formula  symmetry  case  functional  remark  surface energy [J/m2]
Pt5Fe  P4/mmm  (101) facet, film thickness 8.0 Å  hybrid DFT (HSE06)  doubtful: it includes the strain energy of another functional's geometry  1.92
ordered LaP0.8As0.2  Immm  (100) facet, film thickness 8.5 Å  SevenNet-l3i5 (machine-learned potential)  -  1.09
AgHfSc  Pnma  (100) facet, film thickness 9.5 Å  PET-OMAD-S (machine-learned potential)  -  1.73
NiPt2Fe2Mn  P4/mmm  (110) facet, film thickness 3.8 Å  SevenNet-0 (machine-learned potential)  not the ground state  1.14
Si2CSn  Fmm2  (100) facet, film thickness 9.2 Å  r2SCAN+SOC  doubtful: it includes the strain energy of another functional's geometry  1.05
HfLaAs2  R-3m  (11-20) facet, film thickness 10.0 Å  sX-LDA  doubtful: it includes the strain energy of another functional's geometry  1.38
Rh3Ru  I4/mmm  (100) facet, film thickness 9.4 Å  DFT (PBEsol)  -  2.99
Tl3Eu  Pm-3m  (111) facet, film thickness 8.2 Å  DFT-LDA  doubtful: it includes the strain energy of another functional's geometry  0.71
WTa2B2  P4/mbm  (100) facet, film thickness 18.2 Å  PET-OMat-S (machine-learned potential)  -  3.51
MoTa2Ti6  P-3  (0001) facet, film thickness 8.4 Å  EAM (force field)  doubtful  1.88
InZnZr2  P4/mmm  (110) facet, film thickness 8.6 Å  PET-MAD-S 1.6 (machine-learned potential)  -  1.64
PdCs2I2Cl4  I4/mmm  (100) facet, film thickness 16.1 Å  TM  doubtful: it includes the strain energy of another functional's geometry  0.19
Cr3NAs  I4/mcm  (100) surface, 10.5 Å film  DFT (r2SCAN)  doubtful: the cells may be in different spin or electronic states, so their differences needn't come from the stated change  0.74
RbCaCO3F  P-6m2  (11-20) surface, 10.2 Å film  r2SCAN+D3(BJ)-ATM  -  0.56
Ag2Au5  C2/c  (001) facet, film thickness 3.7 Å  PET-MAD-S 1.6 (machine-learned potential)  -  1.01
ordered Cd0.25Zn0.75S  Cm  (010) facet, film thickness 3.9 Å  DFT (r2SCAN)  -  0.38
PtCoFe  I4mm  (100) facet, film thickness 5.3 Å  DFT (PBEsol)  -  2.16
Ta8Nb  I4/mmm  (110) surface, 13.9 Å film  r2SCAN+SOC  doubtful: it includes the strain energy of another functional's geometry  2.62
NiCoMo  P3m1  (11-20) facet, film thickness 3.9 Å  EAM (force field)  -  2.06
Ga2CoMg  P21/c  (010) facet, film thickness 10.7 Å  DFT (r2SCAN)  -  1.57
PtIrTi  P63/mmc  (10-10) facet, film thickness 11.3 Å  MACE-MPA-0 (machine-learned potential)  -  2.17
Cu7Ag3  P4/mmm  (110) facet, film thickness 4.0 Å  DFT (r2SCAN)  -  1.35
Mg2GeO4  Fddd  (001) facet, film thickness 8.1 Å  vdW-DF2  doubtful: it includes the strain energy of another functional's geometry  1.11
Pb3Se2Te  P2/m  (110) surface, 3.8 Å film  hybrid DFT (HSE06)  -  0.41